monoclinic Zn2SrCl2F4 [No. 8]
functional: AM05
remark: doubtful: it includes the strain energy of another functional's geometry
formation energy: -2.43 eV/atom

monoclinic YNa2SbTe4 [No. 10]
functional: r2SCAN
softest optical mode frequency at q = 0 (negative if unstable): 42.69 cm^-1
⟨ε_∞⟩: 9.464
zero-frequency electronic refractive index (directional average): 3.076

TiMnAlGa [I4/mmm]
functional: optB88-vdW
remark: doubtful: it includes the strain energy of another functional's geometry
TiMnAl2–TiMnGa2 mixing energy (P4/mmm endmembers as reference): -1.831 meV/atom

rhombohedral Cd2Mg2KP3 [No. 166]
functional: PET-OMat-S (machine-learned potential)
K_0: 40 GPa